Simulation summary

rev-vdW-DF2 gives the band of the antisymmetric C-H stretch of CH3 bonded to O (the higher in wavenumber of 2 such; 3 modes per cell) at the reacting site after the step O-H* + O-Hf(OMe)3* → (O)2Hf(OMe)2* + MeOH (earlier: Hf(OMe)4 monomer binds at O-H and loses OMe as MeOH) on a-SiO₂ terminated by OH at an areal density of 4.1 nm⁻² (cell area 1.5 nm²) (remark: such values missed their lab check in r2SCAN+rVV10; one small patch, and a learned potential made the glass; the product may have lower forms) an intensity-weighted mean harmonic frequency of 2983 1/cm.
rev-vdW-DF2 predicts that the band of the W-Cl stretch of Cl bonded to Ru and W (one mode per cell) at the reacting site after the step WCl4* → WCl3* + Cl* (earlier: WCl5 dissociates at its bond to Cl) on Ru(0001) with no preadsorbed species (cell area 1.0 nm²) (remark: such values missed their lab check in r2SCAN+rVV10; the product may have lower forms) has an ω_harm of 314 1/cm.
RPBE at r²SCAN's lattice gives the Ca–N complex (Ca_Hf–N_O) in baddeleyite-type hafnia (charge +3, at a 3-fold site of O, C1 symmetry, local vibrational mode: the 2nd highest of 2) (remark: its lab check passed, but had no case like this; the structure may be metastable in r2SCAN; may lie within the host's longitudinal optical band) a harmonic vibrational frequency (96-site supercell, single k-point) of 835 1/cm.
RPBE at r²SCAN's lattice predicts that the Si–Si complex (Si_Ga–Si_Ga) in 3C-gallium(III) phosphide (charge 0, Cs symmetry, local vibrational mode: the highest of 6, shared by the defect's Si and Si) (remark: the structure may be metastable in r2SCAN) has a harmonic vibrational frequency (64-site supercell, single k-point) of 514 1/cm.
rev-vdW-DF2 predicts that the band of the torsion of OH bonded to Ga (mixed with the Ga-O stretch of O bonded to two Ga and two Zn; one mode per cell) at the reacting site before the step O-H* + O-ZnEt* → (O)2Zn* + C2H6 (earlier: ZnEt2 binds at O-H and loses Et as C2H6) on a-InGaZnO₄ terminated by OH at an areal density of 6.9 nm⁻² (cell area 1.2 nm²) (remark: such values missed their lab check in r2SCAN+rVV10; one small patch, and a learned potential made the glass) has an ω_harm of 277 1/cm.
rev-vdW-DF2 gives the band of the bend of GeH bonded to B, Ge and two Si (mixed with the Ge-B stretch of BH2 bonded to two Ge; 2 modes per cell) at the reacting site after the step BH3(g) + H* → BH2* + H2(g) (at a surface Ge atom next to Ge) on H/Si(001)-(2×1) (cell area 2.4 nm²) (remark: the product may have lower forms) an intensity-weighted mean harmonic frequency of 524 1/cm.
r²SCAN predicts that the Ge–Si complex (Ge_Zr–Si_Zr) in monoclinic zirconium dioxide (charge +1, C1 symmetry, local vibrational mode: the highest of 3, mainly a stretch of O-Si) (remark: its lab check passed, but had no case like this) has a harmonic vibrational wavenumber of 947 1/cm, a wavenumber ν̃ in the harmonic approximation (Si-30 replacing Si-28 on the defect's Si site) of 939 1/cm and a harmonic vibrational frequency with ¹⁸O substituted for ¹⁶O at an O site 1.64 Å from the defect Si atom of 917 1/cm.
PBEsol gives the band of the Mo-C stretch of C bonded to three Mo and O (one mode per cell) at the reacting site after the step CoCp(CO)2 → Co(C5H5)(CO)* + CO* on Mo(110) with no preadsorbed species (cell area 1.1 nm²) (remark: such values missed their lab check in r2SCAN+rVV10; the product may have lower forms) an ω_harm of 402 1/cm.
PBEsol at r²SCAN's lattice gives a Na dopant on a Ga site (Na_Ga) in wurtzite gallium(III) nitride (charge -2, C3v symmetry, local vibrational mode: the 2nd highest of 7, mostly of atoms other than the defect's Na) (remark: may lie within the host's longitudinal optical band) a harmonic vibrational wavenumber of 749 1/cm.
PBEsol gives the band of the symmetric C-H stretch of CH3 bonded to C (2 modes per cell) at the reacting site after the step Ru(dmbd)(CO)3 → Ru(dmbd)(CO)2* + CO (dmbd = 2,3-dimethylbutadiene) on β-Si3N4(0001) with 6.0 NH2 and 6.0 NH per nm² (1.5 nm² cell) (remark: such values missed their lab check in r2SCAN+rVV10; the product may have lower forms) an intensity-weighted mean harmonic frequency of 2939 1/cm.
r²SCAN+rVV10 predicts that the band of the rock of CH3 bonded to Al and Ir (the lower in wavenumber of 2 such; one mode per cell) at the reacting site before the step Cl* + AlMe2* → AlMe2Cl (earlier: AlMe2Cl monomer dissociates at its bond to Cl) on bare Ir(111) (1.0 nm² cell) (remark: such values missed their lab check in r2SCAN+rVV10) has an ω_harm of 702 1/cm and a harmonic frequency ω of the deuterated analog (D for H) of 528 1/cm.
RPBE at r²SCAN's lattice gives C on Al's site next to Cl on O's site in alpha-Al2O3 [R-3c] (charge 0, C1 symmetry, local vibrational mode: the 2nd highest of 2, an asymmetric O-C-O stretch) (remark: its lab check passed, but had no case like this) a harmonic vibrational wavenumber of 939 1/cm.